First-principles data

Within PBEsol, Sr2ZnAsBi in Cmc21 is found to have an energy of formation of -0.83 eV/atom.
Ti₃Rh in Fm3̄m was studied in HSE06 (remark: not the ground state; doubtful: the cells may be in different spin or electronic states, so their differences needn't come from the stated change), where its energy of formation equals -0.53 eV/atom.
ScAu₂Sn in I4/mmm was studied in HSE06 (remark: doubtful: it includes the strain energy of another functional's geometry), where its energy of formation equals -0.59 eV/atom.
Within PET-OMat-S (machine-learned potential), Mg3Zn2S3Se2 in R3m is found to have an energy of formation of -1.13 eV/atom.